DFT results

clean α-Al$_{2}$O$_{3}$(0001), surface Al atom (bonded to 3 O, and to Cl of the adsorbate; 0.3 Å above the adsorbate-free surface's top heavy atom) beside intact adsorbed SiMe3Cl, coverage 0.73 per nm² by r²SCAN ΔSCF on r²SCAN+rVV10 geometries (remark: its lab check passed, but had no case like this; its calibration, in a metal, may not carry over; at best metastable, as a reacted form is lower) -> Al 2p3/2 binding energy (referenced to the vacuum level of the adsorbate-free surface, calibrated to one measured line) 78.66 eV